With HSE06, we obtain for AlFe2 in I4/mcm a V/N of 13.6 Å3/atom.

With r2SCAN, we obtain for Sn4Ge7Si in P3m1 (-3% biaxial strain in the (0001) plane, other dimensions held) (remark: without LO-TO splitting) a maximum zone-center phonon frequency (no LO-TO splitting) of 381 1/cm.

With HISS, we obtain for AlPt2Mg in P4/mmm a V/N of 14.8 Å3/atom.

Calculations on LiNa7Te4 in P-43m with PBEsol (remark: doubtful) yield a lattice thermal conductivity at 300 K, averaged over x, y and z of 1.870 W m⁻¹ K⁻¹ and a direction-averaged lattice contribution to the thermal conductivity at 300 K with every element isotopically pure of 1.879 W m⁻¹ K⁻¹.

With HSE06, we obtain for MgZnSe2 in R-3m (-1% biaxial strain in the (0001) plane) a calculated energy gap of 1.18 eV.

With LDA, we obtain for In3AlPAs3 in R3m a lowest zone-center optical phonon frequency (negative if imaginary) of 37.03 1/cm.

Calculations on Sn2Pb2Se2STe in Cm (+1% biaxial strain in the (001) plane) with DD-r2SCANH yield a calculated minimum direct energy gap of 0.574 eV.

Calculations on Pb6SSe5 in C2/m with HISS (remark: without LO-TO splitting) yield a maximum zone-center phonon frequency (no LO-TO splitting) of 171 1/cm.

With PET-OMat-S (machine-learned potential), we obtain for CrNb3C4 in Pm-3m (+2% biaxial strain in the (001) plane, other dimensions held) a lowest zone-center optical phonon frequency (negative if imaginary) of 66.92 1/cm.

With TASK, we obtain for GaYOSe2 in P4/nmm an orientationally averaged effective hole mass (harmonic average) of 0.562 m_e.

Calculations on Ni8V3Nb in Immm with PBEsol (remark: doubtful: it relaxed to a cell whose proportions differ from the given one's by over 8%) yield a V/N of 11.6 Å3/atom.

With r2SCAN, we obtain for Cu4Ni in I4/m (+2.4% biaxial strain in the (001) plane, other dimensions held) an average nearest-neighbor distance of 2.532 Å, a shortest center-to-vertex distance in the Cu coordination polyhedron of 2.531 Å and a maximum distance from Cu to its first-shell neighbors of 2.588 Å.

With TM, we obtain for Cd5S2Se2Te in R3m a DOS near EF (about ±0.2 eV) of 0.121 states/eV per atom.

With MACE-MPA-0 (machine-learned potential), we obtain for Zn3RbCs2H9 in R-3m (remark: without LO-TO splitting) a maximum zone-center phonon frequency (no LO-TO splitting) of 1311 1/cm.

Calculations on Al3In4As2Sb5 in R3m (+2% uniaxial strain along [0001]) with PBEsol yield an energy difference ΔE with respect to the unstrained lattice of 3.097 meV per atom and a uniaxial stress (tension positive) of 1.639 GPa.

Calculations on Cu2MgBa in R-3m (on the lattice of BaMgAu2) with r2SCAN yield a phonon contribution to the basal-plane electrical resistivity at 300 K of 23.17 μΩ cm, a phonon resistivity ρph parallel to c at T = 300 K of 51.58 μΩ cm, an EPC constant λ of 0.536 and an electronic mean free path at T = 300 K of 5.869 nm.